{"compound": "MFM capacitor at V = 0 (film: Pca21 Hf0.5Zr0.5O2 (001), both electrodes: W (110))", "system": "8 cation planes thick, ordered alloy, bcc W strained to fit the film, abrupt single-domain model, polarization counted from cubic fluorite, with Mo in place of all the outermost cations and 1 O added for each outermost cation at its top interface, at the top electrode", "method": "r2SCAN+rVV10", "remark": "this method missed its lab check; sensitive to spin; includes any change in the interface's bonding", "change in electron barrier height on polarisation reversal (pointing away from the electrode minus towards it) [eV]": -0.01, "effective interfacial screening length [Å]": -0.001}
{"compound": "ferroelectric o-phase (Pca21) Hf0.5Zr0.5O2 (001) layer between two grounded N-terminated TiN (111) contacts", "system": "8 cation planes thick, ordered alloy, rock-salt TiN strained to fit the film, abrupt single-domain model, polarization counted from cubic fluorite, with 1 O removed for each outermost cation at its top interface, at the bottom electrode", "method": "TASK on r2SCAN+rVV10 geometries", "remark": "the same calculation in r2SCAN+rVV10 missed its lab check; an electrode reconstructed; includes any change in the interface's bonding", "change in electron barrier height on polarisation reversal (pointing away from the electrode minus towards it) [eV]": -3.20}